crystal & case & method & remark & defect-induced increase in the s-electron population of the atom's sphere \\
\hline
amorphous InGaZnO$_{4}$ & In atom (with a share of the trapped electrons; neighbours O at 2.19 and 2.36 Å; nearest metal Zn at 3.13 Å; 3.46 Å from the defect) at interstitial H (charge -1; as a hydroxyl; nearest metals Zn at 2.4 Å, Ga at 2.7 Å, In at 2.8 Å, In at 2.9 Å and Zn at 3.3 Å) & DFT (r2SCAN) & a learned potential made the glass; metals trap two of the electrons, and in HSE06 such forms are almost never as stable as charge +1; includes a lasting rearrangement of the glass & 0.36 \\